Simulation summary

According to optB88-vdW, an AlMo5Nb6(001) slab (Immm, no. 71) (20.3 Å slab) (remark: doubtful: it includes the strain energy of another functional's geometry) has a surface energy of 2.83 J/m2.
According to DFT-HSE06, an Al2PSb(110) slab (Pmc2_1, no. 26) (10.6 Å slab) has a surface energy of 0.61 J/m2.
According to HISS, an Au4NiY5(101) slab (P4/mmm, no. 123) (10.3 Å slab) (remark: doubtful: it includes the strain energy of another functional's geometry) has a surface energy of 1.24 J/m2.
According to MACE-MPA-0 (machine-learned potential), a cotunnite-type EuCl2(010) slab (8.8 Å slab) has a surface energy of 0.09 J/m2.
At the DFT-r2SCAN level, a GaInAg2Ca4(11-20) slab (R-3m, no. 166) (5.2 Å slab) shows a surface energy of 0.66 J/m2.
According to MACE-MPA-0 (machine-learned potential), the (001) surface of IrIn2O6 (P42/mnm) (4.9 Å film) has a surface energy of 1.26 J/m2.
At the HISS level, the (100) surface of Rh3Pt (I4/mmm) (5.7 Å film) (remark: doubtful: it includes the strain energy of another functional's geometry) shows a surface energy of 2.57 J/m2.
At the PET-OMAD-S (machine-learned potential) level, the (010) surface of La5YAs6 (C2/m) (6.4 Å film) shows a surface energy of 0.96 J/m2.
According to SG4, an α-ZrSi(110) slab (Pnma, no. 62) (9.9 Å slab) (remark: doubtful: it includes the strain energy of another functional's geometry) has a surface energy of 2.14 J/m2.
According to DFT-PBEsol, a Ga2Pd2PtRh(110) slab (Pmc2_1, no. 26) (7.2 Å slab) has a surface energy of 1.95 J/m2.
At the DFT-PBEsol level, an AmI2(001) slab (P2_1/c, no. 14) (15.2 Å slab) shows a surface energy of 0.30 J/m2.
According to BLYP, a L12 Ir3Nb(311) slab (3.5 Å slab) (remark: doubtful: it includes the strain energy of another functional's geometry) has a surface energy of 2.54 J/m2.